Calculated properties

PtIrSi (platinum iridium silicide) (space group No. 216) by HSE06 → near-Fermi-level density of states (DOS, window half-width ≈ 0.2 eV) 0.237 states/eV per atom, mean Fermi velocity ⟨v_F⟩ 12.91 10⁵ m/s
Ag2HfZn3 (space group P4/mmm) by r2SCAN → near-Fermi-level density of states (DOS, window half-width ≈ 0.2 eV) 0.384 states/eV per atom, polarization-averaged intraband plasma energy 5.629 eV, Drude ħω_p (ab-plane component) 6.215 eV, ω_p ∥ c 4.217 eV, ρ_0λ averaged over transport directions 12.10 10⁻¹⁶ Ω m², ab-plane ρ × λ 9.646 10⁻¹⁶ Ω m²
WRuNi₂ intermetallic (space group No. 123) by MS-B86bl → near-Fermi-level density of states (DOS, window half-width ≈ 0.2 eV) 0.738 states/eV per atom, mean Fermi velocity ⟨v_F⟩ 2.796 10⁵ m/s
Hf₂AlSi₂ (hafnium aluminum silicide) (space group No. 71), -0.8% biaxial strain in the (010) plane by r2SCAN → near-Fermi-level density of states (DOS, window half-width ≈ 0.2 eV) 0.380 states/eV per atom, strain-induced change in total energy 1.851 meV/atom, average in-plane stress (σ_xx + σ_yy)/2 (tensile > 0) -2.225 GPa
MoPd₄ intermetallic (space group No. 87), +3% biaxial strain in the (001) plane by HSE06 → near-Fermi-level density of states (DOS, window half-width ≈ 0.2 eV) 0.576 states/eV per atom, strain-induced change in total energy 13.61 meV/atom, average in-plane stress (σ_xx + σ_yy)/2 (tensile > 0) 4.721 GPa
LaCu₂Ga₃ intermetallic (space group No. 191), -0.8% biaxial strain in the (10-10) plane by AM05 → near-Fermi-level density of states (DOS, window half-width ≈ 0.2 eV) 0.296 states/eV per atom, strain-induced change in total energy 1.566 meV/atom, average in-plane stress (σ_xx + σ_yy)/2 (tensile > 0) -1.769 GPa
Au₄Li intermetallic (space group No. 139) by r2SCAN+D4+SOC → near-Fermi-level density of states (DOS, window half-width ≈ 0.2 eV) 0.269 states/eV per atom
HfTa₃CN₃ (space group No. 221) by r2SCAN+rVV10 → near-Fermi-level density of states (DOS, window half-width ≈ 0.2 eV) 0.387 states/eV per atom
Sc₂CuAl intermetallic (space group No. 38) by vdW-DF3-opt2 → near-Fermi-level density of states (DOS, window half-width ≈ 0.2 eV) 0.904 states/eV per atom, mean Fermi velocity ⟨v_F⟩ 2.671 10⁵ m/s
Pt₃Ag₂Cu intermetallic (space group No. 164), +2% uniaxial strain along [11-20], other dimensions held by OFR2 → near-Fermi-level density of states (DOS, window half-width ≈ 0.2 eV) 0.441 states/eV per atom
RuSF (space group No. 156) by LDA → near-Fermi-level density of states (DOS, window half-width ≈ 0.2 eV) 1.105 states/eV per atom, mean Fermi velocity ⟨v_F⟩ 1.343 10⁵ m/s, spin polarization near the Fermi level -5.17 %, max. atomic spin moment m_s 0.094 μ_B
PdTe₅ (palladium telluride) (space group No. 10), +5.4% shear strain between [100] and [010] by r2SCAN+SOC → near-Fermi-level density of states (DOS, window half-width ≈ 0.2 eV) 0.364 states/eV per atom, strain-induced change in total energy 6.056 meV/atom, shear stress σ_s 1.290 GPa
La₃In₂ intermetallic (space group No. 71), -3.6% biaxial strain in the (010) plane, other dimensions held by r2SCAN → near-Fermi-level density of states (DOS, window half-width ≈ 0.2 eV) 0.688 states/eV per atom, strain-induced change in total energy 26.29 meV/atom, average in-plane stress (σ_xx + σ_yy)/2 (tensile > 0) -3.961 GPa
RuPd (space group P-3m1) by r2SCAN → near-Fermi-level density of states (DOS, window half-width ≈ 0.2 eV) 1.097 states/eV per atom, mean Fermi velocity ⟨v_F⟩ 3.886 10⁵ m/s, polarization-averaged intraband plasma energy 6.534 eV, Drude ħω_p (ab-plane component) 6.942 eV, ω_p ∥ c 5.631 eV, ρ_0λ averaged over transport directions 6.187 10⁻¹⁶ Ω m²
Rh₂In₂Sn intermetallic (space group No. 164), -1.5% biaxial strain in the (0001) plane by BLYP → near-Fermi-level density of states (DOS, window half-width ≈ 0.2 eV) 0.641 states/eV per atom, strain-induced change in total energy 3.036 meV/atom, average in-plane stress (σ_xx + σ_yy)/2 (tensile > 0) -1.417 GPa
LaNiAl₄Ge₂ (lanthanum nickel aluminum germanide) (space group No. 166), +1% biaxial strain in the (0001) plane by AM05 → near-Fermi-level density of states (DOS, window half-width ≈ 0.2 eV) 0.245 states/eV per atom
MoGeSi (space group P4/mmm) by HISS+SOC → near-Fermi-level density of states (DOS, window half-width ≈ 0.2 eV) 0.049 states/eV per atom
HfNi intermetallic (space group No. 63), on the lattice of HfPd by HSE06 → near-Fermi-level density of states (DOS, window half-width ≈ 0.2 eV) 0.505 states/eV per atom, mean Fermi velocity ⟨v_F⟩ 3.784 10⁵ m/s
B19 VPt, -0.8% uniaxial strain along [010] by PBEsol → near-Fermi-level density of states (DOS, window half-width ≈ 0.2 eV) 0.956 states/eV per atom, mean Fermi velocity ⟨v_F⟩ 3.225 10⁵ m/s, strain-induced change in total energy 1.469 meV/atom, longitudinal stress in uniaxial tension (+) or compression (−) -4.262 GPa
BaCaIrAgN (space group No. 74), +0.5% biaxial strain in the (001) plane by HSE06 → near-Fermi-level density of states (DOS, window half-width ≈ 0.2 eV) 0.370 states/eV per atom, strain-induced change in total energy 0.716 meV/atom, average in-plane stress (σ_xx + σ_yy)/2 (tensile > 0) 1.007 GPa
TaWCN (space group No. 187) by PBEsol → near-Fermi-level density of states (DOS, window half-width ≈ 0.2 eV) 0.178 states/eV per atom, polycrystalline shear modulus in the Voigt-Reuss-Hill approximation 246.9 GPa, polycrystalline Young's modulus (Hill) 605.6 GPa, elastic tensor component C11 665.1 GPa, elastic tensor component C12 236.2 GPa, elastic tensor component C13 170.8 GPa
Au3Ag (space group Pmm2), at 3 GPa by r2SCAN-L → near-Fermi-level density of states (DOS, window half-width ≈ 0.2 eV) 0.318 states/eV per atom, mean Fermi velocity ⟨v_F⟩ 10.93 10⁵ m/s
silver aluminum telluride (AgAlTe₂) (space group No. 166), on the lattice of InAlTe2 by TASK → near-Fermi-level density of states (DOS, window half-width ≈ 0.2 eV) 0.130 states/eV per atom
strontium disilicide (SrSi₂) (space group No. 166) by OFR2 → near-Fermi-level density of states (DOS, window half-width ≈ 0.2 eV) 0.170 states/eV per atom, E − E(I41/amd) 13.54 meV/atom
HgSnBiAs (mercury tin bismuth arsenide) (space group No. 24) by LDA → near-Fermi-level density of states (DOS, window half-width ≈ 0.2 eV) 0.122 states/eV per atom
Ti4NbCo (space group P4/mmm), +2.25% shear strain between [001] and [100] by r2SCAN → near-Fermi-level density of states (DOS, window half-width ≈ 0.2 eV) 1.045 states/eV per atom, spin polarization near the Fermi level 2.10 %, strain-induced change in total energy 1.421 meV/atom, shear stress σ_s 1.246 GPa
CsAu₂F₃ (cesium gold fluoride) (space group No. 71) by LDA → near-Fermi-level density of states (DOS, window half-width ≈ 0.2 eV) 0.305 states/eV per atom
NbIrCo₂ intermetallic (space group No. 123), +1.6% biaxial strain in the (110) plane, other dimensions held by HSEsol → near-Fermi-level density of states (DOS, window half-width ≈ 0.2 eV) 0.315 states/eV per atom, mean Fermi velocity ⟨v_F⟩ 5.340 10⁵ m/s, strain-induced change in total energy 14.04 meV/atom, average in-plane stress (σ_xx + σ_yy)/2 (tensile > 0) 10.94 GPa
IrO2 (space group P42/mnm) by rev-vdW-DF2 → near-Fermi-level density of states (DOS, window half-width ≈ 0.2 eV) 0.507 states/eV per atom
ditungsten boride (W₂B) (space group No. 140), +0.75% biaxial strain in the (110) plane by HSE06 → near-Fermi-level density of states (DOS, window half-width ≈ 0.2 eV) 0.434 states/eV per atom
In7Sn2 (space group P-31m), +1.6% biaxial strain in the (11-20) plane, other dimensions held by WC (remark: doubtful) → near-Fermi-level density of states (DOS, window half-width ≈ 0.2 eV) 0.465 states/eV per atom
AuPt₂Sn intermetallic (space group No. 123) by MVS → near-Fermi-level density of states (DOS, window half-width ≈ 0.2 eV) 0.368 states/eV per atom, mean Fermi velocity ⟨v_F⟩ 7.200 10⁵ m/s